Relaxed structures from a DFT study of SiH2I adsorbed on Si-terminated IrSi(011) (axes b < a < c) precovered with 5.1 F per nm²

They can include metastable forms and reference structures, such as a clean host or a free molecule. Learned potentials proposed many of the starting structures, and made any amorphous part.

A slab (F8H2IIr48Si49), relaxed in rev-vdW-DF2 with the first 48 atoms held:
108
Lattice="13.176 0 0 -5.5698 11.9409 0 0 0 25" pbc="T T F"
Si 6.923 2.416 6
Si -0.296 2.818 6
Si 2.237 5.401 6
Si 8.194 5.803 6
Si -2.449 8.386 6
Si 3.507 8.788 6
Si 6.04 11.371 6
Si -1.179 11.774 6
Ir 0.398 0.6 6.788
Ir 4.62 2.107 6.788
Ir 8.888 3.585 6.788
Ir -0.066 5.092 6.788
Ir 4.201 6.571 6.788
Ir 8.423 8.078 6.788
Ir -0.485 9.556 6.788
Ir 3.737 11.063 6.788
Ir 6.696 0.194 7.05
Ir 10.963 1.672 7.05
Ir 2.009 3.179 7.05
Ir 6.277 4.657 7.05
Ir -2.677 6.164 7.05
Ir 1.59 7.643 7.05
Ir 5.812 9.15 7.05
Ir -3.096 10.628 7.05
Si 2.703 0.961 7.837
Si 8.66 1.364 7.837
Si 11.193 3.947 7.837
Si 3.973 4.349 7.837
Si 6.506 6.932 7.837
Si -0.713 7.334 7.837
Si 1.82 9.917 7.837
Si 7.777 10.319 7.837
Si 12.434 0.724 8.916
Si 5.215 1.126 8.916
Si 7.747 3.709 8.916
Si 0.528 4.111 8.916
Si 3.061 6.694 8.916
Si 9.018 7.096 8.916
Si -1.625 9.68 8.916
Si 4.331 10.082 8.916
Ir 10.131 0.415 9.704
Ir 1.222 1.894 9.704
Ir 5.444 3.401 9.704
Ir 9.712 4.879 9.704
Ir 0.758 6.386 9.704
Ir 5.025 7.864 9.704
Ir -3.929 9.371 9.704
Ir 0.339 10.849 9.704
Ir 7.501 1.494 9.881
Ir 11.797 2.948 9.867
Ir 2.812 4.478 9.868
Ir 7.111 5.936 9.879
Ir 2.432 8.925 9.871
Ir 6.619 10.443 9.865
Ir -2.272 11.907 9.937
Ir -1.833 7.491 9.982
Si 3.498 2.276 10.69
Si 9.499 2.64 10.685
Si -1.166 5.235 10.684
Si 4.804 5.625 10.689
Si 7.312 8.222 10.682
Si 0.158 8.63 10.684
Si 2.623 11.226 10.691
Si -4.58 11.605 10.685
Si 0.106 2.07 11.917
Si 6.064 2.439 11.929
Si 8.57 5.033 11.901
Si 1.374 5.438 11.912
Si 3.887 8.01 11.92
Si -3.328 8.415 11.88
Si -0.786 11.018 11.868
Si 5.203 11.418 11.918
Ir 10.943 1.806 12.449
Ir 5.926 9.173 12.416
Ir 6.828 0.205 12.488
Ir 2.145 3.221 12.474
Ir 6.235 4.78 12.457
Ir 1.53 7.784 12.455
Ir -2.626 6.2 12.588
Ir 4.128 1.259 12.682
Ir 8.336 2.786 12.692
Ir -0.561 4.264 12.694
Ir 3.64 5.777 12.7
Ir 7.912 7.25 12.713
Ir 3.282 10.228 12.674
Ir -3.122 10.677 12.691
Ir 7.474 11.765 12.697
Ir -1.05 8.787 12.815
Si 9.037 0.579 13.564
Si 1.819 1.008 13.579
Si 4.343 3.557 13.573
Si 10.315 3.919 13.584
Si -0.301 6.521 13.579
Si 5.624 6.927 13.569
Si 8.046 9.521 13.607
Si 1.039 9.91 13.593
H -2.896 6.445 14.146
Si -1.904 10.151 14.626
F 9.21 0.545 15.16
F 1.731 1.148 15.182
F 4.502 3.509 15.172
F 10.261 3.995 15.189
F -0.092 6.42 15.171
F 5.532 7.084 15.166
F 7.904 9.586 15.21
F 1.112 9.956 15.205
H -1.128 11.282 15.21
I -2.422 8.679 16.497

A slab (F8H2IIr48Si49), relaxed in rev-vdW-DF2 with the first 48 atoms held:
108
Lattice="13.176 0 0 -5.5698 11.9409 0 0 0 25" pbc="T T F"
Si 6.923 2.416 6
Si -0.296 2.818 6
Si 2.237 5.401 6
Si 8.194 5.803 6
Si -2.449 8.386 6
Si 3.507 8.788 6
Si 6.04 11.371 6
Si -1.179 11.774 6
Ir 0.398 0.6 6.788
Ir 4.62 2.107 6.788
Ir 8.888 3.585 6.788
Ir -0.066 5.092 6.788
Ir 4.201 6.571 6.788
Ir 8.423 8.078 6.788
Ir -0.485 9.556 6.788
Ir 3.737 11.063 6.788
Ir 6.696 0.194 7.05
Ir 10.963 1.672 7.05
Ir 2.009 3.179 7.05
Ir 6.277 4.657 7.05
Ir -2.677 6.164 7.05
Ir 1.59 7.643 7.05
Ir 5.812 9.15 7.05
Ir -3.096 10.628 7.05
Si 2.703 0.961 7.837
Si 8.66 1.364 7.837
Si 11.193 3.947 7.837
Si 3.973 4.349 7.837
Si 6.506 6.932 7.837
Si -0.713 7.334 7.837
Si 1.82 9.917 7.837
Si 7.777 10.319 7.837
Si 12.434 0.724 8.916
Si 5.215 1.126 8.916
Si 7.747 3.709 8.916
Si 0.528 4.111 8.916
Si 3.061 6.694 8.916
Si 9.018 7.096 8.916
Si -1.625 9.68 8.916
Si 4.331 10.082 8.916
Ir 10.131 0.415 9.704
Ir 1.222 1.894 9.704
Ir 5.444 3.401 9.704
Ir 9.712 4.879 9.704
Ir 0.758 6.386 9.704
Ir 5.025 7.864 9.704
Ir -3.929 9.371 9.704
Ir 0.339 10.849 9.704
Ir 7.506 1.501 9.865
Ir -1.37 2.954 9.875
Ir 2.829 4.493 9.891
Ir 7.104 5.94 9.889
Ir -1.863 7.471 9.874
Ir 2.42 8.922 9.945
Ir 6.624 10.458 9.877
Ir -2.256 11.918 9.88
Si 3.482 2.285 10.706
Si 9.508 2.64 10.699
Si -1.161 5.248 10.685
Si 7.305 8.24 10.684
Si 0.129 8.61 10.714
Si 2.629 11.229 10.689
Si -4.558 11.604 10.699
Si 4.766 5.644 10.805
Si 0.165 2.099 11.928
Si 6.095 2.504 11.885
Si 8.622 5.064 11.916
Si 1.455 5.516 11.928
Si 3.926 8.02 11.931
Si -3.263 8.469 11.922
Si -0.765 11.051 11.891
Si 5.206 11.44 11.934
Ir 6.857 0.288 12.444
Ir -2.517 6.225 12.44
Ir 10.978 1.84 12.471
Ir 2.194 3.275 12.538
Ir 6.292 4.834 12.509
Ir 5.967 9.202 12.474
Ir -3.1 10.799 12.477
Ir 4.161 1.301 12.684
Ir 8.366 2.829 12.712
Ir -0.497 4.302 12.696
Ir 7.989 7.276 12.677
Ir -0.996 8.812 12.721
Ir 3.276 10.268 12.699
Ir 7.482 11.796 12.716
Ir 1.636 7.793 12.79
Ir 3.723 5.822 12.978
Si 9.058 0.615 13.567
Si 1.879 0.993 13.586
Si 4.492 3.535 13.595
Si 10.375 3.981 13.562
Si -0.373 6.562 13.607
Si 5.757 6.994 13.642
Si 8.17 9.568 13.567
Si 0.925 10.077 13.556
F 4.862 3.242 15.143
Si 2.307 7.78 15.059
F 0.758 10.383 15.134
F 9.214 0.577 15.166
F 1.792 1.143 15.186
F 10.295 4.122 15.161
F -0.483 6.51 15.218
F 5.857 7.133 15.245
F 8.331 9.527 15.166
H 3.59 8.493 15.328
I 2.814 5.412 15.755
H 1.297 8.162 16.074

A slab (F8H2IIr48Si49), relaxed in rev-vdW-DF2 with the first 48 atoms held:
108
Lattice="13.176 0 0 -5.5698 11.9409 0 0 0 25" pbc="T T F"
Si 6.923 2.416 6
Si -0.296 2.818 6
Si 2.237 5.401 6
Si 8.194 5.803 6
Si -2.449 8.386 6
Si 3.507 8.788 6
Si 6.04 11.371 6
Si -1.179 11.774 6
Ir 0.398 0.6 6.788
Ir 4.62 2.107 6.788
Ir 8.888 3.585 6.788
Ir -0.066 5.092 6.788
Ir 4.201 6.571 6.788
Ir 8.423 8.078 6.788
Ir -0.485 9.556 6.788
Ir 3.737 11.063 6.788
Ir 6.696 0.194 7.05
Ir 10.963 1.672 7.05
Ir 2.009 3.179 7.05
Ir 6.277 4.657 7.05
Ir -2.677 6.164 7.05
Ir 1.59 7.643 7.05
Ir 5.812 9.15 7.05
Ir -3.096 10.628 7.05
Si 2.703 0.961 7.837
Si 8.66 1.364 7.837
Si 11.193 3.947 7.837
Si 3.973 4.349 7.837
Si 6.506 6.932 7.837
Si -0.713 7.334 7.837
Si 1.82 9.917 7.837
Si 7.777 10.319 7.837
Si 12.434 0.724 8.916
Si 5.215 1.126 8.916
Si 7.747 3.709 8.916
Si 0.528 4.111 8.916
Si 3.061 6.694 8.916
Si 9.018 7.096 8.916
Si -1.625 9.68 8.916
Si 4.331 10.082 8.916
Ir 10.131 0.415 9.704
Ir 1.222 1.894 9.704
Ir 5.444 3.401 9.704
Ir 9.712 4.879 9.704
Ir 0.758 6.386 9.704
Ir 5.025 7.864 9.704
Ir -3.929 9.371 9.704
Ir 0.339 10.849 9.704
Ir 7.503 1.499 9.871
Ir -1.37 2.955 9.874
Ir 2.84 4.495 9.901
Ir 7.106 5.954 9.881
Ir -1.864 7.464 9.876
Ir -2.251 11.919 9.879
Ir 2.439 8.951 9.98
Ir 6.627 10.447 9.958
Si 3.491 2.274 10.721
Si 9.509 2.642 10.684
Si -1.17 5.246 10.687
Si 7.303 8.237 10.739
Si 0.119 8.62 10.693
Si 2.626 11.251 10.696
Si -4.53 11.601 10.7
Si 4.784 5.64 10.763
Si 3.948 7.978 11.838
Si 0.152 2.07 11.927
Si 6.067 2.441 11.903
Si 8.616 5.053 11.907
Si 1.422 5.452 11.89
Si -3.248 8.454 11.918
Si -0.767 11.024 11.907
Si 5.199 11.412 11.903
Ir 6.271 4.772 12.437
Ir 6.847 0.232 12.474
Ir 10.961 1.812 12.456
Ir 2.174 3.246 12.535
Ir -2.518 6.21 12.46
Ir -3.093 10.78 12.486
Ir 4.149 1.275 12.717
Ir 8.343 2.813 12.68
Ir -0.519 4.267 12.689
Ir 8.008 7.259 12.703
Ir 1.631 7.733 12.677
Ir -0.982 8.774 12.722
Ir 5.913 9.158 12.672
Ir 3.259 10.216 12.745
Ir 7.469 11.757 12.691
Ir 3.717 5.795 13.078
Si 9.03 0.641 13.545
Si 10.352 3.952 13.55
Si 1.85 0.973 13.589
Si 4.445 3.514 13.642
Si -0.355 6.524 13.594
Si 8.224 9.557 13.583
Si 0.924 10.009 13.593
Si 5.864 6.782 13.687
H 3.114 5.352 14.583
Si 2.746 7.275 14.64
F 9.213 0.617 15.15
I 4.454 9.385 15.078
F 1.732 1.1 15.189
F 4.722 3.357 15.222
F 10.263 4.085 15.151
F -0.264 6.472 15.211
F 8.36 9.523 15.19
F 0.856 10.1 15.207
F 6.061 6.73 15.296
H 2.343 7.15 16.066

A slab (F8Ir48Si48), relaxed in rev-vdW-DF2 with the first 48 atoms held:
104
Lattice="13.176 0 0 -5.5698 11.9409 0 0 0 25" pbc="T T F"
Si 6.923 2.416 6
Si -0.296 2.818 6
Si 2.237 5.401 6
Si 8.194 5.803 6
Si -2.449 8.386 6
Si 3.507 8.788 6
Si 6.04 11.371 6
Si -1.179 11.774 6
Ir 0.398 0.6 6.788
Ir 4.62 2.107 6.788
Ir 8.888 3.585 6.788
Ir -0.066 5.092 6.788
Ir 4.201 6.571 6.788
Ir 8.423 8.078 6.788
Ir -0.485 9.556 6.788
Ir 3.737 11.063 6.788
Ir 6.696 0.194 7.05
Ir 10.963 1.672 7.05
Ir 2.009 3.179 7.05
Ir 6.277 4.657 7.05
Ir -2.677 6.164 7.05
Ir 1.59 7.643 7.05
Ir 5.812 9.15 7.05
Ir -3.096 10.628 7.05
Si 2.703 0.961 7.837
Si 8.66 1.364 7.837
Si 11.193 3.947 7.837
Si 3.973 4.349 7.837
Si 6.506 6.932 7.837
Si -0.713 7.334 7.837
Si 1.82 9.917 7.837
Si 7.777 10.319 7.837
Si 12.434 0.724 8.916
Si 5.215 1.126 8.916
Si 7.747 3.709 8.916
Si 0.528 4.111 8.916
Si 3.061 6.694 8.916
Si 9.018 7.096 8.916
Si -1.625 9.68 8.916
Si 4.331 10.082 8.916
Ir 10.131 0.415 9.704
Ir 1.222 1.894 9.704
Ir 5.444 3.401 9.704
Ir 9.712 4.879 9.704
Ir 0.758 6.386 9.704
Ir 5.025 7.864 9.704
Ir -3.929 9.371 9.704
Ir 0.339 10.849 9.704
Ir 7.506 1.5 9.879
Ir -1.372 2.959 9.88
Ir 2.82 4.485 9.879
Ir 7.118 5.944 9.879
Ir -1.866 7.471 9.879
Ir 2.431 8.93 9.879
Ir 6.623 10.456 9.879
Ir -2.255 11.915 9.879
Si 3.506 2.267 10.703
Si 9.504 2.642 10.703
Si -1.181 5.253 10.703
Si 4.818 5.628 10.702
Si 7.308 8.238 10.703
Si 0.131 8.613 10.702
Si 2.622 11.223 10.703
Si -4.555 11.598 10.703
Si 0.129 2.091 11.931
Si 6.085 2.493 11.931
Si 8.618 5.076 11.93
Si 1.399 5.478 11.931
Si 3.932 8.061 11.931
Si -3.288 8.464 11.93
Si -0.755 11.047 11.931
Si 5.202 11.449 11.931
Ir 6.852 0.263 12.484
Ir 10.959 1.843 12.485
Ir 2.166 3.248 12.484
Ir 6.273 4.829 12.483
Ir -2.521 6.234 12.484
Ir 1.586 7.814 12.483
Ir 5.969 9.219 12.484
Ir -3.1 10.799 12.484
Ir 4.162 1.311 12.716
Ir 8.36 2.834 12.716
Ir -0.524 4.296 12.715
Ir 3.673 5.819 12.715
Ir 7.965 7.281 12.716
Ir -1.014 8.804 12.715
Ir 3.279 10.266 12.715
Ir 7.476 11.789 12.716
Si 9.052 0.617 13.587
Si 1.86 1.002 13.588
Si 4.366 3.603 13.587
Si 10.35 3.988 13.588
Si -0.321 6.588 13.587
Si 5.664 6.972 13.587
Si 8.169 9.573 13.588
Si 0.977 9.957 13.587
F 9.215 0.591 15.184
F 1.768 1.138 15.184
F 4.529 3.578 15.184
F 10.257 4.125 15.184
F -0.158 6.562 15.184
F 5.57 7.108 15.184
F 8.333 9.547 15.184
F 0.884 10.094 15.184
